Simulation summary

formula & system & theory & remark & quadrupole coupling C_Q of ¹¹⁵In [MHz] \\
\hline
amorphous InGaZnO4 of low density (5.24 g/cm³) & In atom (bonded to 5 O; 3.66 Å from the defect) at interstitial H (charge +1; as a hydroxyl; nearest metals Ga at 2.4 Å, Zn at 2.5 Å, Ga at 2.7 Å, Ga at 3.4 Å and Zn at 3.5 Å) & LAK on r²SCAN geometries & such values missed their lab check, which had only other elements; a learned potential made the glass & -377 \\